Ti3Sn5S12 (No. 6), (001) surface, top layer S, then Sn and S, from the bulk band edges by hybrid DFT (HSE06) => VBM depth below vacuum 5.32 eV
SrBi2O6 (P-31m), Bi vacancy by r²SCAN with HSE06 band edges => PL FWHM (300 K, electron capture, initial charge +3) 0.48 eV
zinc-blende GaAs, As_Ga-As_Ga pair by hybrid DFT (HSE06) => net magnetic moment of the defect with charge +3 1 μ_B, net magnetic moment of the defect with charge +2 0 μ_B
Ba2ZnSb2 (No. 72), Zn_Ba by r²SCAN+rVV10 with HSE06 band edges => (0/2-) transition level above the valence band 0.39 eV, (0/2-) transition level below the conduction band 0.41 eV